Simulation summary

Calculations on Te substituting for Br in Sc2S2BrI [Pmm2] (1 in 4) with r2SCAN+D3(BJ) yield a length of lattice vector a of 3.848 angstrom, a unit-cell parameter b of 5.078 angstrom, a c-axis length of 8.477 angstrom, an average distance from the dopant site to its 2 nearest neighbors of 2.907 angstrom and an atomic volume change ΔΩ/Ω$_0$ of 0.674 %. Calculations on B substituting for N in Sr4In2N [I41/amd] (1 in 4) with DFT-r2SCAN yield a length of lattice vector a of 5.303 angstrom, a c-axis length of 30.95 angstrom, an average distance from the dopant site to its 6 nearest neighbors of 2.753 angstrom and an atomic volume change ΔΩ/Ω$_0$ of 3.406 %. With DFT-r2SCAN, we obtain for InV$_3$C$_2$ [P6$_3$/mmc] a length of lattice vector a of 2.976 angstrom and a c-axis length of 18.39 angstrom. Calculations on Tl$_4$Hg$_2$TeO [P2/m] with DFT-PBEsol yield a length of lattice vector a of 7.576 angstrom, a unit-cell parameter b of 4.104 angstrom, a c-axis length of 7.711 angstrom, a crystallographic density D$_x$ of 9.903 g cm⁻³, a mean nearest-neighbour distance of 2.806 angstrom and an average nearest-neighbor distance around Te (CN = 6) of 3.141 angstrom. With DFT-HSE06, we obtain for Sn$_3$GeO$_5$ [P2$_1$] a length of lattice vector a of 5.430 angstrom, a unit-cell parameter b of 10.12 angstrom and a c-axis length of 5.521 angstrom. Calculations on a substitutional As impurity at the O site (As$_{\mathrm{O}}$) in a sheet of TlOsOCl$_4$ (1 in 4) with DFT-r2SCAN yield a length of lattice vector a of 3.928 angstrom, a unit-cell parameter b of 7.235 angstrom, a thickness between the outermost atoms of 3.296 angstrom, an average distance from the dopant site to its 2 nearest neighbors of 2.241 angstrom and a relative change in area per atom of 5.053 %. In experiments on IrGe4 (P3121), a = 6.211, c = 7.77 Å (hexagonal). With DFT-r2SCAN, we obtain for IrGe4 [P3121] a length of lattice vector a of 6.235 angstrom and a c-axis length of 7.802 angstrom. Calculations on FePt3 [P4/mmm] with DFT-r2SCAN yield a length of lattice vector a of 3.901 angstrom and a c-axis length of 3.851 angstrom.